- wurtzite GaN (P63mc), Li on Ga's site next to P on N's site, charge +1, spin 1/2, about C1 symmetry, nucleus: Ga with 4 N at 1.93 to 1.99 Å, 3.01 Å from the atom with the most spin: PBEsol on HSE06 geometries (remark: this charge is never the stable one; rough, as it's sensitive to the k-mesh; the isotropic part lacks core polarization) isotropic hf interaction constant a of ⁶⁹Ga 26.1 MHz, anisotropic part (A∥ − a_iso)/2 of the ⁶⁹Ga hyperfine interaction 1.97 MHz
- β-Ga2O3 (C2/m), Zn on Ga's site next to Zr on Ga's site, charge +1, spin 1/2, on the Ga site with 4 O at a mean 1.84 Å and the Ga site with 6 O at a mean 2.00 Å, about C1 symmetry, nucleus: Ga with 6 O at 1.92 to 2.06 Å, 2.02 Å from the atom with the most spin: r2SCAN on HSE06 geometries (remark: the isotropic part lacks core polarization; in a test radical the isotropic part was over 25% off the all-electron value) isotropic hf interaction constant a of ⁶⁹Ga -49.6 MHz, anisotropic part (A∥ − a_iso)/2 of the ⁶⁹Ga hyperfine interaction -0.34 MHz